First-principles data

monoclinic HgC₄N₂H₄Br₂ (C2/m, No. 12) by r2SCAN with spin–orbit coupling => spin-orbit-induced spin splitting in the valence band 0.00 meV, coefficient α of the SOC-induced valence-band spin splitting 0.00 eV Å, spin splitting Δ_CB 0.00 meV, conduction-band spin-splitting constant α 0.00 eV Å
monoclinic SiH₃F (P2₁/c, No. 14) by r2SCAN with spin–orbit coupling => spin-orbit-induced spin splitting in the valence band 0.00 meV, coefficient α of the SOC-induced valence-band spin splitting 0.00 eV Å, spin splitting Δ_CB 0.00 meV, conduction-band spin-splitting constant α 0.00 eV Å
rhombohedral K₃Ag₃Bi₂ (R3̄m, No. 166) by r2SCAN with spin–orbit coupling => spin-orbit-induced spin splitting in the valence band 0.00 meV, coefficient α of the SOC-induced valence-band spin splitting 0.00 eV Å, spin splitting Δ_CB 0.00 meV, conduction-band spin-splitting constant α 0.00 eV Å
tetragonal YGe₂TaO₈ (I4̄m2, No. 119) by r2SCAN with spin–orbit coupling => spin-orbit-induced spin splitting in the valence band 0.00 meV, spin splitting Δ_CB 17 meV, conduction-band spin-splitting constant α 0.22 eV Å
cubic CsSnCl3 (Pm-3m) by r2SCAN with spin–orbit coupling => spin-orbit-induced spin splitting in the valence band 0.00 meV, coefficient α of the SOC-induced valence-band spin splitting 0.00 eV Å, CB split-off energy 0.50 eV, spin splitting Δ_CB 0.00 meV, conduction-band spin-splitting constant α 0.00 eV Å
monoclinic Tl₂CO₃ (C2/m, No. 12) by r2SCAN with spin–orbit coupling => spin-orbit-induced spin splitting in the valence band 0.00 meV, coefficient α of the SOC-induced valence-band spin splitting 0.00 eV Å, spin splitting Δ_CB 0.00 meV, conduction-band spin-splitting constant α 0.00 eV Å
monoclinic CsNaLiAs (P2₁/m, No. 11) by r2SCAN with spin–orbit coupling => spin-orbit-induced spin splitting in the valence band 0.00 meV, coefficient α of the SOC-induced valence-band spin splitting 0.00 eV Å, spin splitting Δ_CB 0.00 meV, conduction-band spin-splitting constant α 0.00 eV Å
monoclinic SrBiO₂(NO₃) (Cm, No. 8) by r2SCAN with spin–orbit coupling => spin-orbit-induced spin splitting in the valence band 0.00 meV, spin splitting Δ_CB 0.00 meV
hexagonal BaCeN₂ (P6₃/mmc, No. 194) by r2SCAN with spin–orbit coupling => spin-orbit-induced spin splitting in the valence band 0.00 meV, coefficient α of the SOC-induced valence-band spin splitting 0.00 eV Å, spin splitting Δ_CB 0.00 meV, conduction-band spin-splitting constant α 0.00 eV Å
monoclinic CsYGeS₄ (P2₁/m, No. 11) by r2SCAN with spin–orbit coupling => spin-orbit-induced spin splitting in the valence band 0.00 meV, coefficient α of the SOC-induced valence-band spin splitting 0.00 eV Å, spin splitting Δ_CB 0.00 meV, conduction-band spin-splitting constant α 0.00 eV Å
monoclinic Li₅PaS₅ (C2/m, No. 12) by r2SCAN with spin–orbit coupling => spin-orbit-induced spin splitting in the valence band 0.00 meV, coefficient α of the SOC-induced valence-band spin splitting 0.00 eV Å, spin splitting Δ_CB 0.00 meV, conduction-band spin-splitting constant α 0.00 eV Å
cubic NaYRuH₆ (F4̄3m, No. 216) by r2SCAN with spin–orbit coupling => spin-orbit-induced spin splitting in the valence band 80 meV, spin splitting Δ_CB 0.00 meV, conduction-band spin-splitting constant α 0.07 eV Å
monoclinic AgSeF₅ (Cc, No. 9) by r2SCAN with spin–orbit coupling => spin-orbit-induced spin splitting in the valence band 27 meV, coefficient α of the SOC-induced valence-band spin splitting 0.15 eV Å, spin splitting Δ_CB 12 meV, conduction-band spin-splitting constant α 0.15 eV Å
triclinic C₄H₁₄N₂O₁₆Se₆Zn₂ (P1̄, No. 2) by r2SCAN with spin–orbit coupling => spin-orbit-induced spin splitting in the valence band 0.00 meV, coefficient α of the SOC-induced valence-band spin splitting 0.00 eV Å, spin splitting Δ_CB 0.00 meV, conduction-band spin-splitting constant α 0.00 eV Å
hexagonal CaGa₂P₂ (P6₃/mmc, No. 194) by r2SCAN with spin–orbit coupling => spin-orbit-induced spin splitting in the valence band 0.00 meV, coefficient α of the SOC-induced valence-band spin splitting 0.00 eV Å, spin splitting Δ_CB 0.00 meV, conduction-band spin-splitting constant α 0.00 eV Å
tetragonal Ba₂LaBiO₆ (I4/m, No. 87) by r2SCAN with spin–orbit coupling => spin-orbit-induced spin splitting in the valence band 0.00 meV, coefficient α of the SOC-induced valence-band spin splitting 0.00 eV Å, spin splitting Δ_CB 0.00 meV, conduction-band spin-splitting constant α 0.00 eV Å
tetragonal YAg₅Cl₈ (I4̄, No. 82) by r2SCAN with spin–orbit coupling => spin-orbit-induced spin splitting in the valence band 20 meV, spin splitting Δ_CB 0.00 meV
rhombohedral Li₄NCl (R3̄m, No. 166) by r2SCAN with spin–orbit coupling => spin-orbit-induced spin splitting in the valence band 0.00 meV, coefficient α of the SOC-induced valence-band spin splitting 0.00 eV Å, spin splitting Δ_CB 0.00 meV, conduction-band spin-splitting constant α 0.00 eV Å
monoclinic LiSbTe₃O₁₂ (P2, No. 3) by r2SCAN with spin–orbit coupling => spin-orbit-induced spin splitting in the valence band 0.00 meV, spin splitting Δ_CB 0.00 meV
trigonal SrCl₂·6H₂O (P321, No. 150) by r2SCAN with spin–orbit coupling => spin-orbit-induced spin splitting in the valence band 0.00 meV, spin splitting Δ_CB 0.00 meV
orthorhombic NbRhS₄ (Pmn2₁, No. 31) by r2SCAN with spin–orbit coupling => spin-orbit-induced spin splitting in the valence band 7 meV, spin splitting Δ_CB 0.00 meV
MgAsSe3 (R-3) by r2SCAN with spin–orbit coupling => spin-orbit-induced spin splitting in the valence band 0.00 meV, coefficient α of the SOC-induced valence-band spin splitting 0.00 eV Å, spin splitting Δ_CB 0.00 meV, conduction-band spin-splitting constant α 0.00 eV Å
trigonal CuAsF₆ (P3̄1c, No. 163) by r2SCAN with spin–orbit coupling => spin-orbit-induced spin splitting in the valence band 0.00 meV, coefficient α of the SOC-induced valence-band spin splitting 0.00 eV Å, spin splitting Δ_CB 0.00 meV, conduction-band spin-splitting constant α 0.00 eV Å
orthorhombic K₃BiP₂S₈ (P2₁2₁2₁, No. 19) by r2SCAN with spin–orbit coupling => spin-orbit-induced spin splitting in the valence band 0.00 meV, spin splitting Δ_CB 60 meV, conduction-band spin-splitting constant α 0.21 eV Å
cubic UN₂ (Fm3̄m, No. 225) by r2SCAN with spin–orbit coupling => spin-orbit-induced spin splitting in the valence band 0.00 meV, coefficient α of the SOC-induced valence-band spin splitting 0.00 eV Å, spin splitting Δ_CB 0.00 meV, conduction-band spin-splitting constant α 0.00 eV Å
rhombohedral Li₃RhF₆ (R3̄, No. 148) by r2SCAN with spin–orbit coupling => spin-orbit-induced spin splitting in the valence band 0.00 meV, coefficient α of the SOC-induced valence-band spin splitting 0.00 eV Å, spin splitting Δ_CB 0.00 meV, conduction-band spin-splitting constant α 0.00 eV Å
monoclinic C₅H₆N₂OSe (P2₁/c, No. 14) by r2SCAN with spin–orbit coupling => spin-orbit-induced spin splitting in the valence band 0.00 meV, coefficient α of the SOC-induced valence-band spin splitting 0.00 eV Å, spin splitting Δ_CB 0.00 meV, conduction-band spin-splitting constant α 0.00 eV Å
monoclinic Rb₂Ce₂CdSe₆ (C2/m, No. 12) by r2SCAN with spin–orbit coupling => spin-orbit-induced spin splitting in the valence band 0.00 meV, coefficient α of the SOC-induced valence-band spin splitting 0.00 eV Å, spin splitting Δ_CB 0.00 meV, conduction-band spin-splitting constant α 0.00 eV Å
CuScW2O8 (P-1) by r2SCAN with spin–orbit coupling => spin-orbit-induced spin splitting in the valence band 0.00 meV, coefficient α of the SOC-induced valence-band spin splitting 0.00 eV Å, spin splitting Δ_CB 0.00 meV, conduction-band spin-splitting constant α 0.00 eV Å
CuAu-ordered CuAlSe₂ (P4̄m2, No. 115) by r2SCAN with spin–orbit coupling => spin-orbit-induced spin splitting in the valence band 0.00 meV, spin splitting Δ_CB 0.00 meV, conduction-band spin-splitting constant α 0.06 eV Å
monoclinic BaTeSe₃ (P2₁/m, No. 11) by r2SCAN with spin–orbit coupling => spin-orbit-induced spin splitting in the valence band 0.00 meV, coefficient α of the SOC-induced valence-band spin splitting 0.00 eV Å, spin splitting Δ_CB 0.00 meV, conduction-band spin-splitting constant α 0.00 eV Å
I2Cl (C2) by r2SCAN with spin–orbit coupling => spin-orbit-induced spin splitting in the valence band 220 meV, spin splitting Δ_CB 87 meV, conduction-band spin-splitting constant α 0.69 eV Å